ordered Mg0.5Cd0.25Zn0.25Se [I-42m] | Boltzmann equation in r2SCAN+rVV10 | share of the lattice thermal conductivity that is tunnelling between modes at 300 K by the Boltzmann equation in r2SCAN 1.30 % | ratio of the best direction's lattice thermal conductivity to the worst's at 300 K by the Boltzmann equation in r2SCAN 1.21 | lattice thermal conductivity in its worst direction at 300 K by the Boltzmann equation in r2SCAN 6.27 W/(m K) | mean width of the phonons, as a share of their frequency, in r2SCAN with dispersion forces at 300 K 0.9 % | mean lattice thermal conductivity at 300 K by the Boltzmann equation in r2SCAN 7.16 W/(m K)
Tb4Ga2O9 [P21/c] | r2SCAN meta-GGA | bulk modulus 136 GPa
In2Ag3O4 [P-3m1] | r2SCAN meta-GGA | magnetic moment 0.00 μB/atom
Cs2SnTe3 [Pbca] | r2SCAN+rVV10 | formation energy -0.86 eV/atom
Si3P2 [C2/m], temperature: 300 | Boltzmann equation in the hybrid HSE06 | mean lattice thermal conductivity at 300 K by the Boltzmann equation in HSE06 48.50 W/(m K) | lattice thermal conductivity in HSE06 at 300 K in the worst direction 29.96 W/(m K) | ratio of the lattice thermal conductivity in HSE06 at 300 K in the best direction to that in the worst 2.7 | mean width of the phonons, as a share of their frequency, in HSE06 at 300 K 0.3 % | share of the lattice thermal conductivity that is tunnelling between modes at 300 K by the Boltzmann equation in HSE06 0.17 %
HgZnS2 [I-42d] | r2SCAN+rVV10 | shear modulus 23 GPa | Young's modulus 62 GPa
VLi2O3 [C2/m] | r2SCAN+U | bulk modulus 116 GPa
KLiZnSbP [P4/nmm], (201) surface | r2SCAN+rVV10 (remark: perhaps lowered by a distortion) | surface energy 0.51 J/m2
Pb2GeO6 [P42/mnm], temperature: 300, grain: 50 | Boltzmann equation in r2SCAN (remark: without scattering by electrons) | mean lattice thermal conductivity at 300 K by the Boltzmann equation in r2SCAN 9.07 W/(m K) | lattice thermal conductivity in its worst direction at 300 K by the Boltzmann equation in r2SCAN 7.30 W/(m K) | ratio of the best direction's lattice thermal conductivity to the worst's at 300 K by the Boltzmann equation in r2SCAN 1.36 | mean lattice thermal conductivity in r2SCAN at 300 K in grains of 50 nm 5.5 W/(m K)
Cu2SrSe6 [Pnnm] | r2SCAN+rVV10 | volume 23.2 Å³/atom
GaTi3Ge3TaO16 [Cmmm] | r2SCAN meta-GGA | magnetic moment 0.00 μB/atom
Sn4Li [P-6m2] | r2SCAN meta-GGA | formation energy 0.01 eV/atom